DFT results

[r²SCAN+rVV10] initially bare C-type (bixbyite) Y2O3(111) after HCl adsorption to a surface coverage of 0.5 per square nanometer, 1.94 nm² cell (remark: from a provisional projection): bond-averaged Cl-Y ICOHP for added Cl atoms with Y coordination number 3 = -1.97 eV, ⟨ICOBI⟩(Cl–Y), added Cl, CN_Y = 3 = 0.29